First-principles data

With r2SCAN+U, we obtain for Mn6Au(P3O10)(P2O7)2 (No. 11) a calculated lowest direct bandgap of 3.61 eV and a calculated band gap with SOC of 3.62 eV.
With hybrid DFT (HSE06), we obtain for ordered ZnGe0.5Si0.5As2 (No. 82) a calculated lowest direct bandgap of 1.47 eV, a density ρ of 4.97 g/cm3 and a decomposition energy (negative if stable) of 0 meV atom⁻¹.
With hybrid DFT (HSE06), we obtain for Sr2GaTaO6 (I4/m) a calculated lowest direct bandgap of 5.72 eV.
Calculations on Cd2Ti3O8 (P63mc) with hybrid DFT (HSE06) yield a calculated lowest direct bandgap of 4.03 eV and a calculated band gap with SOC of 3.89 eV.